* BN, sheet: DFT-PBE computed energy gap 4.64 eV
* hexagonal TiSiC2 [P6_3mc]: WC computed energy gap 0.98 eV
* triclinic BiSbSeTe2 [P1], +4.5% shear, axes [100] and [001]: HSE06@PBE computed energy gap 0.44 eV
* monoclinic In2AlGaAs4 [Pm], uniaxial strain ∥ [100]: +1.5%: PBE0@PBE computed energy gap 1.60 eV
* tetragonal RbCs3BrICl2 [P4/mmm]: HSE06@PBE computed energy gap 5.17 eV
* trigonal SrGeMoO6 [P312], -0.75% biaxial strain parallel to (11-20): HSE06@PBE computed energy gap 3.67 eV
* hexagonal ScAuGa [P6_3mc], +1.6% biaxial strain parallel to (0001): DFT-PBE computed energy gap 0.00 eV
* rock-salt ScN [Fm-3m], at 15 GPa: DFT-PBE computed energy gap 0.00 eV; vs experimental value: ScN (Fm-3m) at ambient pressure: band gap = 0.9 eV
* orthorhombic BaTiO2S [Pmm2], -2.4% biaxial strain parallel to (010): DFT (r2SCAN) computed energy gap 1.84 eV
* NaTaSO2 [P4/mmm], +2% biaxial strain in the (110) plane, other dimensions held: GW (G₀W₀@PBE) computed energy gap 2.33 eV
* hexagonal Cd2SeTe [P-6m2], at 4.5 GPa: DFT-PBE computed energy gap 0.00 eV
* zinc-blende ZnS [F-43m]: DFT (r2SCAN) computed energy gap 2.70 eV; vs experimental value: band gap = 3.8 eV (sphalerite, p-type)
* wurtzite GaN [P63mc], +0.5% biaxial strain in the (0001) plane: HSE06@PBE computed energy gap 3.17 eV; vs experimental value: unstrained GaN (hexagonal, P63mc): band gap = 3.4 eV
* monoclinic WMoS3Se [Cm], +0.75% biaxial strain parallel to (100): DFT-PBE computed energy gap 0.79 eV
* zinc-blende SiGe [F-43m]: revPBE+SOC computed energy gap 0.63 eV; vs experimental value: Si0.5Ge0.5 (alloy, amorphous): optical gap = 1.43 eV (film, hydrogenated a-Si,Ge:H, about 50 at.% Ge, magnetron sputtered, Tauc plot)
* orthorhombic hafnium oxide [Pca2_1]: DFT-PBE computed energy gap 4.35 eV; vs experimental value: HfO2 (phase not stated): band gap = 5.8 eV (approximate value)
* tetragonal PbAl2HfO6 [P4/mmm]: HSE06@PBE computed energy gap 3.44 eV
* monoclinic Nb2AsP [Pc]: DFT (r2SCAN) computed energy gap 0.00 eV
* orthorhombic B2NP [Cmm2]: HSE06@PBE computed energy gap 1.20 eV
* SrTiO3 [Amm2], +1.5% uniaxial strain along [001]: revPBE computed energy gap 2.15 eV; vs experimental value: SrTiO3 (perovskite): band gap = 3.2 eV (n-type anode, band-gap light photon energy)
* rhombohedral HfGe4SiN8 [R3m]: HSE06@PBE computed energy gap 3.13 eV
* CsCl-type rubidium bromide [Pm-3m]: GW (G₀W₀@PBE) computed energy gap 6.32 eV; vs experimental value: RbBr (rocksalt, Fm-3m): band gap = 7.4 eV
* germanium telluride, two-dimensional crystal, in-plane εxx = εyy = -0.5%: HSE03 computed energy gap 0.65 eV
* diamond cubic silicon [Fd-3m]: PBE+SOC computed energy gap 0.59 eV; vs experimental value: band gap = 1.14 eV (diamond, 298 K)
* rhombohedral yttrium oxide [R-3c]: PBE0@PBE computed energy gap 6.92 eV; vs experimental value: Y2O3 (cubic, Ia-3): band gap = 5.6 eV
* rhombohedral La2RuAlO6 [R-3], uniaxial strain ∥ [0001]: -0.5%: DFT-PBE computed energy gap 0.00 eV
* tetragonal AsGa2AlN4 [P-4m2], at 3 GPa: DFT (LDA) computed energy gap 0.00 eV
* rhombohedral GeBi2S2Te2 [R3m], at 1.5 GPa: DFT (LDA) (remark: doubtful: the gap is so narrow that the bands may be crossed or inverted) computed energy gap 0.02 eV
* ZnSnBr6, two-dimensional crystal, in-plane εxx = εyy = +1%: hybrid DFT (HSE06) computed energy gap 3.21 eV
* Hf6C5 [C2/m], on the lattice of Nb6C5: DFT (LDA) computed energy gap 0.00 eV
* MgGe2Br6 [P-3m1], on the lattice of CdGe2Br6: vdW-DF computed energy gap 2.52 eV
* trigonal PdAu3Sn [P3m1], -0.75% biaxial strain parallel to (0001): DFT-PBE computed energy gap 0.00 eV